Formula; Symmetry; Case; Method; ε_⊥ (normal to the (0001) plane) [%]
NiAl; R-3m; +3% (0001) biaxial strain; DFT-PBEsol; -1.586